DFT results

## LaCuOSe [P4/nmm], (100) surface plane, film 6.0 angstroms in thickness
r²SCAN results
average nearest-neighbor distance ⟨dNN⟩: 2.330 Å
slab thickness between the outermost nuclei: 4.385 Å
shortest interatomic distance: 2.253 Å

## WSSe, sheet
revPBE results
remark: doubtful
electron affinity: 3.1 eV

## Pb2Sn2S3O, 2D form
GGA-PBEsol results
remark: doubtful: it includes the strain energy of another functional's geometry
mixing energy relative to isostructural PbSnO2 and PbSnS2 sheets: 101.9 meV/atom

## In2SeS [P3m1]
PBE+D3(BJ) results
elastic tensor component C44: 10.53 GPa

## nevskite (BiSe), neutral Se-on-Bi antisite (Se_Bi) (site 3 of 3), supercell size: 36 atoms
PBE+D3(BJ) results
mean outward NN displacement Δr around the defect: 0.046 Å
max. displacement of host atoms: 0.119 Å

## Cs2TiBrICl4 [I4mm]
optB88-vdW results
electron band mass: 2.51 m₀

## TiNiGe2 [Pmn2_1], (100) surface plane, film 5.8 angstroms in thickness
GGA-PBEsol results
D(E) averaged from about 0.2 eV below to about 0.2 eV above EF: 0.782 states/eV per atom

## half-Heusler LiInSn [F-43m], (110) surface plane, film 4.7 angstroms in thickness
GGA-PBEsol results
ionization energy: 3.7 eV